First-principles data

near-interface Ga vacancy in a pseudomorphic Al0.5Ga0.5N/GaN(0001) heterostructure, GaN (000-1) N-face against Al0.5Ga0.5N, interface 2, 3.5 Å into Al0.5Ga0.5N, site bonded to 4 N; r2SCAN (remark: one site in one model; the defect moves or rebonds away from this site; the same calculation in HSE06 missed its lab check); effective U for charge state +3 0.88 eV